DFT results

r2SCAN on HSE06 geometries gives Si on Hf's site next to Si on Hf's site in HfSiO4 (space group I41/amd) (charge +2, spin 1, about C1 symmetry, nucleus: Si with 4 O at 1.60 to 1.70 Å, 1.7 Å from the atom with the most spin) a N↑ − N↓ in the atom's Voronoi cell of -0.009 electrons.
r2SCAN+rVV10 gives a C atom (bonded to 3 H and N; C-N 1.47 Å; one of 3 alike) of intact adsorbed W(NtBu)2(NMe2)2 on clean (001)-oriented C54 TiSi2 surface (adsorbed at an areal density of 0.64/nm²) (remark: the thin slab distorts; the surface is metastable, as it has a lower form; partly dissociated, with a bond stretched by over 18%; a bond of the surface opens) a distance from C to its nearest bonded H neighbour of 1.09 Å, a longest C–H bond length of 1.10 Å and a height above the topmost non-hydrogen atom of the adsorbate-free surface of 2.7 Å.